r2SCAN+rVV10 with HSE06 band edges gives a Ba2PCl(0001)/BaAgSb(11-20) junction, coincidence cell 2 a VBM of Ba2PCl relative to BaAgSb of -1.32 eV and a CBM of Ba2PCl relative to BaAgSb of 0.139 eV. r2SCAN+rVV10 with HSE06 band edges predicts that a zinc ferrite (110)/lanthanum scandate (001) junction has a VBM of ZnFe2O4 relative to LaScO3 of 0.894 eV and a CBM of ZnFe2O4 relative to LaScO3 of -2.06 eV. r2SCAN+rVV10 with HSE06 band edges predicts that Cmcm CsCuO(100) on P42/nmc HfO2(001) has a VBM of CsCuO relative to HfO2 of 3.54 eV and a CBM of CsCuO relative to HfO2 of -0.578 eV. r2SCAN+rVV10 with HSE06 band edges predicts that a lithium hydride (100)/lanthanum disilicate (001) junction has a VBM of LiH relative to La2Si2O7 of 2.37 eV and a CBM of LiH relative to La2Si2O7 of -0.613 eV. r2SCAN+rVV10 with HSE06 band edges predicts that a magnesium niobate (010)/rhombohedral alumina(01-12) junction has a VBM of MgNb2O6 relative to Al2O3 of -0.655 eV and a CBM of MgNb2O6 relative to Al2O3 of -3.67 eV. r2SCAN+rVV10 with HSE06 band edges gives an indium nitride (11-20)/cesium fluoride (100) junction a VBM of InN relative to CsF of 4.00 eV and a CBM of InN relative to CsF of -2.66 eV. r2SCAN+rVV10 with HSE06 band edges predicts that a barium zinc oxysulfide (010)/silver indium oxide (11-20) junction has a VBM of BaZnOS relative to AgInO2 of 0.221 eV and a CBM of BaZnOS relative to AgInO2 of 1.98 eV. r2SCAN+rVV10 with HSE06 band edges gives P-31m CdAs2O6(10-11) on P-3m1 SnS2(0001) a VBM of CdAs2O6 relative to SnS2 of -1.72 eV and a CBM of CdAs2O6 relative to SnS2 of 0.223 eV. r2SCAN+rVV10 with HSE06 band edges gives R-3m Bi2GeTe4(0001) on I-42d CuAlTe2(110) a VBM of Bi2GeTe4 relative to CuAlTe2 of -0.0813 eV and a CBM of Bi2GeTe4 relative to CuAlTe2 of -1.85 eV. r2SCAN+rVV10 with HSE06 band edges gives P4/nmm BiOCl(001) on P63/mmc WSe2(0001) a VBM of BiOCl relative to WSe2 of -3.14 eV and a CBM of BiOCl relative to WSe2 of -1.20 eV. r2SCAN+rVV10 with HSE06 band edges gives a MgPdF6(0001)/tin dioxide (100) junction, coincidence cell 2 a VBM of MgPdF6 relative to SnO2 of 0.300 eV and a CBM of MgPdF6 relative to SnO2 of 1.68 eV. r2SCAN+rVV10 with HSE06 band edges gives a BST50(110) [perovskite (100)]/ruthenium disulfide (100) junction a VBM of BaSrTi2O6 relative to RuS2 of -0.467 eV and a CBM of BaSrTi2O6 relative to RuS2 of 1.09 eV.